1. Sc2CuGa2 (C2/m): r2SCAN mean Bader basin volume (Sc) 12.2 Å³, mean Bader basin volume (Cu) 18.2 Å³, mean Bader basin volume (Ga) 23.3 Å³
2. TeO2 (C2/c): r²SCAN+rVV10 mean Bader basin volume (Te) 17.9 Å³, mean Bader basin volume (O) 14.0 Å³
3. ZrTi3Ge2 (I4mm): r2SCAN mean Bader basin volume (Zr) 15.7 Å³, mean Bader basin volume (Ti) 13.0 Å³, mean Bader basin volume (Ge) 24.8 Å³
4. C20H11F2NO2 (P-1, no. 2): r²SCAN+rVV10 mean Bader basin volume (C) 9.9 Å³, mean Bader basin volume (H) 6.6 Å³, mean Bader basin volume (O) 15.6 Å³, mean Bader basin volume (N) 15.7 Å³, mean Bader basin volume (F) 15.8 Å³
5. SnGa2CaO6 (R3, no. 146): r2SCAN mean Bader basin volume (Ca) 11.2 Å³, mean Bader basin volume (Ga) 7.3 Å³, mean Bader basin volume (Sn) 10.5 Å³, mean Bader basin volume (O) 12.6 Å³
6. GaCo3Hf2 (P63/mmc, no. 194): r2SCAN mean Bader basin volume (Hf) 14.0 Å³, mean Bader basin volume (Co) 14.1 Å³, mean Bader basin volume (Ga) 15.4 Å³
7. La2WO6 (P21/c): r2SCAN mean Bader basin volume (La) 18.7 Å³, mean Bader basin volume (W) 8.4 Å³, mean Bader basin volume (O) 15.2 Å³
8. Fe14MnV (Cmmm, no. 65): r2SCAN mean Bader basin volume (V) 10.5 Å³, mean Bader basin volume (Mn) 11.7 Å³, mean Bader basin volume (Fe) 12.1 Å³
9. VK2Br2Cl4 (I4/m, no. 87): r²SCAN+U+rVV10 mean Bader basin volume (K) 20.9 Å³, mean Bader basin volume (V) 8.6 Å³, mean Bader basin volume (Br) 35.2 Å³, mean Bader basin volume (Cl) 29.4 Å³
10. Ti5Si2Te2 (Cmce): r2SCAN mean Bader basin volume (Ti) 11.4 Å³, mean Bader basin volume (Si) 20.9 Å³, mean Bader basin volume (Te) 30.1 Å³
11. PdLaGeP (P4/nmm, no. 129): r2SCAN mean Bader basin volume (La) 21.9 Å³, mean Bader basin volume (Pd) 20.0 Å³, mean Bader basin volume (Ge) 16.6 Å³, mean Bader basin volume (P) 27.4 Å³
12. Ba3Ag2Si4 (C2/m): r2SCAN mean Bader basin volume (Ba) 28.2 Å³, mean Bader basin volume (Ag) 26.4 Å³, mean Bader basin volume (Si) 27.0 Å³
13. Ga5Cu3La2 (P-4m2, no. 115): r2SCAN mean Bader basin volume (La) 22.4 Å³, mean Bader basin volume (Cu) 16.2 Å³, mean Bader basin volume (Ga) 19.1 Å³
14. Cu5Pd5Sr2 (Pmmm, no. 47): r2SCAN mean Bader basin volume (Sr) 17.8 Å³, mean Bader basin volume (Pd) 20.0 Å³, mean Bader basin volume (Cu) 13.8 Å³
15. Pd2Se3 (C2/m, no. 12): r2SCAN mean Bader basin volume (Pd) 18.5 Å³, mean Bader basin volume (Se) 22.7 Å³
16. UAs2S6 (P42/m, no. 84): r²SCAN+rVV10 mean Bader basin volume (U) 17.0 Å³, mean Bader basin volume (As) 21.6 Å³, mean Bader basin volume (S) 28.4 Å³